Simulation summary

We ran PBE on the (101) surface of PtSi4 (#125) (slab thickness = 3.6 Å) (remark: doubtful) and found that its density of states within about 0.2 eV of the Fermi level is 0.271 states/eV per atom.